DFT results

harmonic transition-state theory on r²SCAN+rVV10//rev-vdW-DF2 predicts that Si<sub>2</sub>H<sub>6</sub>(ads) → SiH<sub>3</sub>SiH<sub>2</sub>(ads) + H(ads) on Mo(110) at a F precoverage of 10.7 nm⁻² (surface cell area 1.12 nm²) (remark: the same calculation in rev-vdW-DF2 missed its lab check on clean surfaces' barriers; the layer has a lower arrangement that the search missed; any barrier to entering the layer is left out) has a log10 of the reactive sticking coefficient at 300 °C, neglecting site blocking by the layer of 0.0.
harmonic transition-state theory on r²SCAN+rVV10//rev-vdW-DF2 gives the reaction Ru(EtCp)2* → Ru(EtCp)* + (EtCp)* on Ru(0001) precovered with 5.0 O per nm² (surface cell area 1.59 nm²) (remark: the same calculation in rev-vdW-DF2 missed its lab check on clean surfaces' barriers; a lower path, on which other bonds change too, may exist; the path may rise further; any barrier to entering the layer is left out; only an estimate, as no saddle converged; may be too fast, as any rise to the separated fragments isn't counted) a log10 of the reactive sticking coefficient at 300 °C, neglecting site blocking by the layer of -3.8.